amorphous Ga-Zn-O with Ga:Zn = 5:1, Ga atom (neighbours O at 1.87, 1.88, 1.89 and 1.89 Å; nearest metal Ga at 2.92 Å; 1.98 Å from the defect) at an O vacancy (charge +1; the missing O was bonded to 2 Ga and 1 Zn; nearest metals Ga at 1.9 Å, Ga at 2.0 Å, Zn at 2.5 Å, Ga at 3.0 Å and Ga at 3.2 Å)
functional: DFT-r2SCAN
remark: not checked against measurements; a learned potential made the glass; this method's Ga and In couplings were 30 to 70% too small in two measured radicals; the isotropic part lacks core polarization; this form is never the stable one in HSE06
A_iso(⁶⁹Ga): 407 MHz
⁶⁹Ga hyperfine tensor principal component with the smallest absolute value: 385 MHz
intermediate-magnitude principal value of the ⁶⁹Ga hyperfine tensor: 387 MHz
⁶⁹Ga hyperfine principal value (largest in magnitude): 448 MHz

am-InGaZnO4, Ga atom (neighbours O at 1.91, 1.92, 2.04 and 2.08 Å; nearest metal In at 2.99 Å; 2.21 Å from the defect) with the most spin in its sphere at an O vacancy (charge +1; the missing O was bonded to 1 In and 2 Ga; nearest metals Ga at 2.2 Å, In at 2.3 Å, Ga at 2.9 Å, In at 2.9 Å and Zn at 3.6 Å)
functional: LAK on r2SCAN geometries
remark: not checked against measurements; a learned potential made the glass; the isotropic part lacks core polarization; this form is never the stable one in HSE06
A_iso(⁶⁹Ga): 1227 MHz
⁶⁹Ga hyperfine tensor principal component with the smallest absolute value: 1175 MHz
intermediate-magnitude principal value of the ⁶⁹Ga hyperfine tensor: 1179 MHz
⁶⁹Ga hyperfine principal value (largest in magnitude): 1327 MHz